Calculated properties

Li$_2$AgSb in F$\bar{4}$3m by r²SCAN+rVV10 => shear modulus 25 GPa, Young's modulus of elasticity 65 GPa
Zr$_2$N$_2$S in P6$_3$/mmc by r²SCAN+rVV10 => formation energy -2.04 eV per atom